Simulation summary

We ran r²SCAN+U on Ca₂MoF₈ (space group No. 12) (at 300 K) and found that its frequency below which heat is carried (50%) is 51 cm-1 and its frequency below which heat is carried (90%) is 206 cm-1.

When SrBe₃O₄ (space group No. 190) (at 600 K) is calculated with r²SCAN, the frequency below which heat is carried (50%) is 265 cm-1 and the frequency below which heat is carried (90%) is 623 cm-1.

We ran r²SCAN on Ag₂PdCr₂S₆ (space group No. 12) (at 300 K) and found that its frequency below which heat is carried (50%) is 88 cm-1 and its frequency below which heat is carried (90%) is 165 cm-1.

When AlN (space group R3m) (at 300 K) is calculated with r²SCAN, the frequency below which heat is carried (50%) is 203 cm-1 and the frequency below which heat is carried (90%) is 392 cm-1.

When MgMnO₂ (space group No. 166) (at 300 K) is calculated with r²SCAN+U, the frequency below which heat is carried (50%) is 112 cm-1 and the frequency below which heat is carried (90%) is 327 cm-1.

We ran r²SCAN+U on pyrochlore iron trifluoride (at 300 K) and found that its frequency below which heat is carried (50%) is 59 cm-1 and its frequency below which heat is carried (90%) is 213 cm-1.

When AgInSnS₄ (space group No. 74) (at 300 K) is calculated with r²SCAN, the frequency below which heat is carried (50%) is 29 cm-1 and the frequency below which heat is carried (90%) is 113 cm-1.

When Ba2MnTiO6 (space group R-3m) (at 300 K) is calculated with r²SCAN+U, the frequency below which heat is carried (50%) is 63 cm-1 and the frequency below which heat is carried (90%) is 255 cm-1.